First-principles data

alpha-quartz SiO2 [P3221], vanadium (V, which isn't a vacancy) on Si's site, net spin 0 μB at charge +1 and 1 μB at charge 0 by DD-r2SCAN => ΔQ in the one-dimensional configuration coordinate diagram (+1/0) 1.89 amu^½ Å, largest atom displacement on changing charge state, +1/0 0.18 Å
diamond cubic Si [Fd-3m], Re on Si's site, net spin 2 μB at charge +1 and 1 μB at charge 0 by r2SCAN (remark: one charge would lose its carrier to a band) => ΔQ in the one-dimensional configuration coordinate diagram (+1/0) 0.56 amu^½ Å, largest atom displacement on changing charge state, +1/0 0.03 Å
4H-SiC [P63mc], Pd on Si's site, on the hexagonal site of Si, net spin 2 μB at charge 0 and 3 μB at charge -1 by DD-r2SCAN => ΔQ in the one-dimensional configuration coordinate diagram (0/-1) 0.65 amu^½ Å, largest atom displacement on changing charge state, 0/-1 0.08 Å
monoclinic hafnium oxide [P2₁/c], hydrogen–fluorine defect pair (Hᵢ–F_O), on the O site with 3 Hf neighbours at a mean 2.08 Å, net spin 1 μB at charge +1 and 0 μB at charge 0, in a metastable form at charge 0 by r2SCAN (remark: one charge is never the lowest (negative U)) => ΔQ in the one-dimensional configuration coordinate diagram (+1/0) 1.75 amu^½ Å, largest atom displacement on changing charge state, +1/0 0.11 Å